Computed values

Compound  Theory  Remark  BDE_298 [kJ mol⁻¹]  Molar reaction entropy Δ_rS_m at 298 K and 1 bar [J/(mol K)]
the gas-phase reaction Hf(OMe)3(OtBu) → Hf(OMe)2(OtBu) + OMe  PBE0-D3(BJ)  not checked against measurements  463.1  191